Simulation summary

[Zn(C10H8N2)(H2O)4]²⁺ dissolved in water, octahedral, singlet, ligand bound by 2 ring N; ligand, in any protonation state: 2,2′-bipyridine | B3LYP-D4/C-PCM with no outer waters | shortest bond length from Zn to the ligand's ring N: 2.105 Å | longest bond length from Zn to the ligand's ring N: 2.114 Å | minimum Zn–O(H2O) bond distance: 2.144 Å | longest Zn–OH2 bond length: 2.185 Å